GGA-PBEsol run on ordered Ta0.5Nb0.5(010) surface in Cmmm, no. 65, thickness t = 18.6 Å finished: mean nearest-neighbor separation = 2.794 angstrom, slab thickness between the outermost nuclei = 16.03 angstrom, shortest interatomic distance d_min = 2.754 angstrom
GGA-PBE run on wurtzite InAs(10-10) surface, thickness t = 15.1 Å finished: mean nearest-neighbor separation = 2.653 angstrom, slab thickness between the outermost nuclei = 13.21 angstrom, shortest interatomic distance d_min = 2.587 angstrom
GGA-PBE run on Al3CuPt(11-20) surface in P3m1, no. 156, thickness t = 6.4 Å finished: mean nearest-neighbor separation = 2.502 angstrom, slab thickness between the outermost nuclei = 4.426 angstrom, shortest interatomic distance d_min = 2.463 angstrom
r²SCAN+D3(BJ) run on 2H-WSSe, 2D sheet, 3-layer stack finished: mean nearest-neighbor separation = 2.450 angstrom, thickness d from the bottommost to the topmost atom = 15.99 angstrom, mean interlayer spacing ⟨d⟩ = 6.383 angstrom
GGA-PBEsol run on Zr2HfN3(001) surface in Immm, no. 71, thickness t = 4.8 Å finished: mean nearest-neighbor separation = 2.198 angstrom, slab thickness between the outermost nuclei = 3.036 angstrom, shortest interatomic distance d_min = 2.189 angstrom
GGA-PBE run on Cu2InSb(11-20) surface in P-6m2, no. 187, thickness t = 6.3 Å finished: mean nearest-neighbor separation = 2.587 angstrom, slab thickness between the outermost nuclei = 4.421 angstrom, shortest interatomic distance d_min = 2.439 angstrom
LDA run on PtCu in R-3m, (10-11) surface, 9.2 Å film finished: mean nearest-neighbor separation = 2.489 angstrom, slab thickness between the outermost nuclei = 8.363 angstrom, shortest interatomic distance d_min = 2.415 angstrom
GGA-PBEsol run on ZnCd4S3Se2(100) surface in Imm2, no. 44, thickness t = 4.1 Å finished: mean nearest-neighbor separation = 2.400 angstrom, slab thickness between the outermost nuclei = 2.886 angstrom, shortest interatomic distance d_min = 2.237 angstrom
GGA-PBEsol run on Si2CGe in Pmn21, (100) surface, 10.1 Å film finished: mean nearest-neighbor separation = 1.996 angstrom, slab thickness between the outermost nuclei = 9.680 angstrom, shortest interatomic distance d_min = 1.804 angstrom
GGA-PBEsol run on In2Ca(11-20) surface in P6_3/mmc, no. 194, thickness t = 4.9 Å finished: mean nearest-neighbor separation = 3.018 angstrom, slab thickness between the outermost nuclei = 2.607 angstrom, shortest interatomic distance d_min = 2.890 angstrom
GGA-PBEsol run on ordered Hf0.5Ti0.5Si2(001) surface in P2/c, no. 13, thickness t = 4.2 Å finished: mean nearest-neighbor separation = 2.451 angstrom, slab thickness between the outermost nuclei = 2.976 angstrom, shortest interatomic distance d_min = 2.388 angstrom
GGA-PBE run on SiO2(110) surface in I-4, no. 82, thickness t = 6.3 Å finished: mean nearest-neighbor separation = 1.588 angstrom, slab thickness between the outermost nuclei = 5.788 angstrom, shortest interatomic distance d_min = 1.523 angstrom
PBE+D3(BJ) run on 3R-NbSe2 in R3m, sheet, 2 layers finished: mean nearest-neighbor separation = 2.594 angstrom, thickness d from the bottommost to the topmost atom = 9.615 angstrom, mean interlayer spacing ⟨d⟩ = 6.244 angstrom
rev-vdW-DF2 run on B2CTe in P3m1, no. 156, 2D sheet, 1-layer (remark: doubtful: differences from other cells or methods may come from unequal k-meshes, smearings or other settings) finished: mean nearest-neighbor separation = 1.804 angstrom, thickness d from the bottommost to the topmost atom = 3.119 angstrom, unit-cell edge length a = 3.077 angstrom
GGA-PBE run on SnCuMg(110) surface in F-43m, no. 216, thickness t = 11.0 Å finished: mean nearest-neighbor separation = 2.671 angstrom, slab thickness between the outermost nuclei = 8.968 angstrom, shortest interatomic distance d_min = 2.620 angstrom
GGA-PBEsol run on SnGe2S3 in P3m1, (11-20) surface, 5.8 Å film finished: mean nearest-neighbor separation = 2.405 angstrom, slab thickness between the outermost nuclei = 3.934 angstrom, shortest interatomic distance d_min = 2.213 angstrom
PBE+D3(BJ) run on GaTlSeTe in P-3m1, no. 164, 2D sheet, 2-layer stack finished: mean nearest-neighbor separation = 2.664 angstrom, thickness d from the bottommost to the topmost atom = 13.62 angstrom, mean interlayer spacing ⟨d⟩ = 8.596 angstrom
PBE+D3(BJ) run on Ti2N2ClBr in Pmm2, no. 25, 2D sheet, 1-layer finished: mean nearest-neighbor separation = 2.175 angstrom, thickness d from the bottommost to the topmost atom = 5.353 angstrom, unit-cell edge length a = 3.299 angstrom, b lattice parameter = 3.924 angstrom
PBE+D3(BJ) run on ordered WS1.5Se0.5 in C2/m, no. 12, 2D sheet, 1-layer finished: mean nearest-neighbor separation = 2.429 angstrom, thickness d from the bottommost to the topmost atom = 3.312 angstrom, unit-cell edge length a = 3.190 angstrom, b lattice parameter = 5.520 angstrom
r²SCAN run on PbFCl-type LaOCl(101) surface, thickness t = 14.2 Å finished: mean nearest-neighbor separation = 2.569 angstrom, slab thickness between the outermost nuclei = 15.20 angstrom, shortest interatomic distance d_min = 2.266 angstrom
LDA run on ordered ZnSe0.8Te0.2(11-20) surface in R3m, no. 160, thickness t = 4.0 Å finished: mean nearest-neighbor separation = 2.364 angstrom, slab thickness between the outermost nuclei = 2.845 angstrom, shortest interatomic distance d_min = 2.341 angstrom
GGA-PBEsol run on GeSi2C2Sn(100) surface in Imm2, no. 44, thickness t = 4.7 Å finished: mean nearest-neighbor separation = 2.002 angstrom, slab thickness between the outermost nuclei = 3.479 angstrom, shortest interatomic distance d_min = 1.796 angstrom
GGA-PBE run on Y8Cl7F, 2D sheet finished: mean nearest-neighbor separation = 2.666 angstrom, thickness d from the bottommost to the topmost atom = 6.371 angstrom, unit-cell edge length a = 7.472 angstrom, average nearest-neighbor distance around Cl (CN = 3) = 2.787 angstrom, average nearest-neighbor distance around F (CN = 3) = 2.323 angstrom
LDA run on NaTiAsCl in R3m, (11-20) surface, 7.0 Å film finished: mean nearest-neighbor separation = 2.565 angstrom, slab thickness between the outermost nuclei = 7.248 angstrom, shortest interatomic distance d_min = 2.438 angstrom
GGA-PBEsol run on IrTiSi2(010) surface in P2_1/m, no. 11, thickness t = 8.0 Å finished: mean nearest-neighbor separation = 2.413 angstrom, slab thickness between the outermost nuclei = 6.395 angstrom, shortest interatomic distance d_min = 2.317 angstrom
LDA run on SnNaP(11-20) surface in P6_3mc, no. 186, thickness t = 3.8 Å finished: mean nearest-neighbor separation = 2.566 angstrom, slab thickness between the outermost nuclei = 1.960 angstrom, shortest interatomic distance d_min = 2.464 angstrom
GGA-PBE run on Al5Ni2(11-20) surface in R-3m, no. 166, thickness t = 4.3 Å finished: mean nearest-neighbor separation = 2.491 angstrom, slab thickness between the outermost nuclei = 2.947 angstrom, shortest interatomic distance d_min = 2.396 angstrom
PBE+D3(BJ) run on black As, 2D sheet, 3-layer stack finished: mean nearest-neighbor separation = 2.483 angstrom, thickness d from the bottommost to the topmost atom = 13.25 angstrom, mean interlayer spacing ⟨d⟩ = 5.409 angstrom
GGA-PBE run on bcc In(111) surface, thickness t = 7.7 Å finished: mean nearest-neighbor separation = 3.169 angstrom, slab thickness between the outermost nuclei = 6.338 angstrom, shortest interatomic distance d_min = 3.169 angstrom
GGA-PBE run on WCa2N2(010) surface in C2/m, no. 12, thickness t = 7.8 Å finished: mean nearest-neighbor separation = 2.117 angstrom, slab thickness between the outermost nuclei = 5.235 angstrom, shortest interatomic distance d_min = 1.878 angstrom
PBE+D3(BJ) run on SnSSe in C2/m, no. 12, 2D sheet, 3-layer stack finished: mean nearest-neighbor separation = 2.635 angstrom, thickness d from the bottommost to the topmost atom = 15.22 angstrom, mean interlayer spacing ⟨d⟩ = 5.975 angstrom
r²SCAN run on W2TaSi6(100) surface in C2/m, no. 12, thickness t = 15.8 Å finished: mean nearest-neighbor separation = 2.575 angstrom, slab thickness between the outermost nuclei = 14.28 angstrom, shortest interatomic distance d_min = 2.504 angstrom